First-principles data

compound; symmetry; functional; result
MoPt9In2; P4/mmm; DFT-r2SCAN; maximum spin moment within an atomic sphere 0.73 μ_B
ScZr6Fe2; C2/m; DFT-r2SCAN; maximum spin moment within an atomic sphere 1.61 μ_B
Ca2FeAl2Si3O12(OH); P21/m; r2SCAN+U; maximum spin moment within an atomic sphere 3.94 μ_B
Ti2VSb; P42/mmc; DFT-r2SCAN; maximum spin moment within an atomic sphere 1.79 μ_B
Cs2EuMgSb2; P-4m2; r2SCAN+rVV10; maximum spin moment within an atomic sphere 6.87 μ_B
Tl2MnZr2S6; C2/m; r2SCAN+rVV10; maximum spin moment within an atomic sphere 4.33 μ_B
SrFeGa4; Pmma; DFT-r2SCAN; maximum spin moment within an atomic sphere 2.15 μ_B
Li2Ni3(P2O7)2; P21/c; r2SCAN+U; "maximum spin moment within an atomic sphere 1.74 μ_B; mean spin splitting ⟨ΔEs⟩ of the filled bands (topmost 1 eV) 0.017 eV; average spin splitting in the lowest 1 eV of unoccupied states 0.009 eV; energy of the lowest competing magnetic order relative to the lowest altermagnetic order 0.9 meV per magnetic atom"
LaGdO3; Pnma; DFT-r2SCAN; "maximum spin moment within an atomic sphere 6.84 μ_B; mean spin splitting ⟨ΔEs⟩ of the filled bands (topmost 1 eV) 0.015 eV; average spin splitting in the lowest 1 eV of unoccupied states 0.006 eV; energy of the lowest competing magnetic order relative to the lowest altermagnetic order 0.1 meV per magnetic atom"
Tl3Pb2USe6; C2/m; r2SCAN+rVV10; maximum spin moment within an atomic sphere 1.39 μ_B
ZnFe2(SO4)4·14H2O; P-1; r2SCAN+U+rVV10; maximum spin moment within an atomic sphere 4.05 μ_B
CeNiSnH; Pnma; DFT-r2SCAN; maximum spin moment within an atomic sphere 0.87 μ_B
Rb3HgMn2Br9; P-3m1; r2SCAN+U+rVV10; maximum spin moment within an atomic sphere 4.50 μ_B
La2MnPt3Ga4; P-4m2; DFT-r2SCAN; maximum spin moment within an atomic sphere 3.87 μ_B
MgMn3Fe3P4; P-6m2; DFT-r2SCAN; maximum spin moment within an atomic sphere 2.61 μ_B
WCoNi; Imm2; DFT-r2SCAN; maximum spin moment within an atomic sphere 1.29 μ_B